Computed values

An F atom (in F2S; bonded to S; one of 2 alike) of reacted SF4 (split into F2S (on Co) and 2 × F (on Co)) on clean Co(0001) surface (coverage 1.19 per nm²) was studied in PBEsol ΔSCF on r2SCAN+rVV10 geometries (remark: not checked against measurements; other products may be lower), where its core-level F 1s binding-energy shift (relative to F bonded to S in gaseous SF4, a mean over 4 such atoms, after adding the adsorbate-free surface's work function) equals -4.35 eV.
Within PBEsol ΔSCF on r2SCAN+rVV10 geometries, an F atom (bonded to Ta; one of 3 alike) of intact adsorbed TaF5 on a-HfO2 with OH coverage of 6.7 nm⁻² (coverage 0.84 per nm²) (remark: not checked against measurements; one small patch, and a learned potential made the glass) is found to have a core-level F 1s binding-energy shift (relative to F bonded to Ta in gaseous TaF5, a mean over 5 such atoms) of -3.38 eV.